Compound  Symmetry  Case  Functional  Mean atomic volume [A^3/atom]
Tl4MnSnF12  R-3m  at p = 6 GPa  PET-OMat-S (machine-learned potential)  15.6